lithium titanium oxide (Li<sub>4</sub>Ti<sub>5</sub>O<sub>12</sub>) (C2/c, #15), (0 1 0) surface
functional: r2SCAN
γ<sub>surf</sub>: 1.1 J m⁻²

barium manganese phosphide (BaMn<sub>2</sub>P<sub>2</sub>) (I4/mmm, #139)
functional: r2SCAN
remark: without LO-TO splitting
highest phonon wavenumber at q = 0 (without LO–TO splitting): 310 cm^-1

intermetallic TmTa<sub>2</sub>Pt<sub>15</sub>Sn<sub>2</sub> (P4/mmm, #123)
functional: r2SCAN
crystal density: 19.00 g/cm3
decomposition energy (negative if stable): 10 meV atom⁻¹
DOS at E<sub>F</sub>: 0.17 per eV per atom

LiSiB6 (Cmce)
functional: r2SCAN
atomic volume: 9 Å^3/atom